PBEsol on HSE06 geometries predicts that Mg on Hf's site next to Ta on Hf's site in HfO2 (Pca21) (charge -2, spin 1/2, about C1 symmetry, nucleus: Hf with 7 O at 1.98 to 2.27 Å, 3.88 Å from the atom with the most spin) (remark: hardly checked against measurements for such a metal; the electron may be partly the host's own; the isotropic part lacks core polarization) has an isotropic hyperfine coupling constant of ¹⁷⁷Hf of 6.99 MHz and a ¹⁷⁷Hf anisotropic hyperfine parameter b (A∥ = a + 2b) of 0.55 MHz.